* freestanding (101)-oriented ZrO2 thin film 8 cation layers thick, cut from the ferroelectric orthorhombic Pca2_1 phase, polar axis along c, 5 H2O adsorbed on each surface per 37 Å² cell: one-shot HSE06 on r2SCAN+rVV10 orbitals and geometries (remark: not checked against measurements; it may have no barrier to the lower form; some molecules are loosely bound and turn easily; sensitive to the arrangement of H; only metastable) IP − IP_bare (each from the bulk valence band edge and averaged over both faces) -0.39 eV
* free-standing HfO2 slab (parent phase: monoclinic P21/c, orientation: (-111), cation layers: 5), HF adsorbed on both faces, 1 per 44 Å² on each: one-shot HSE06 on r2SCAN+rVV10 orbitals and geometries (remark: not checked against measurements; sensitive to the arrangement of H) IP − IP_bare (each from the bulk valence band edge and averaged over both faces) -0.05 eV
* free-standing Hf0.5Zr0.5O2 slab (parent phase: monoclinic P21/c, orientation: (-101), cation layers: 8), alternating Hf/Zr layers, coverage of 5 H2O per 35 Å² surface cell on each side: one-shot HSE06 on r2SCAN+rVV10 orbitals and geometries (remark: not checked against measurements; some molecules are loosely bound and turn easily; sensitive to the arrangement of H) IP − IP_bare (each from the bulk valence band edge and averaged over both faces) -0.43 eV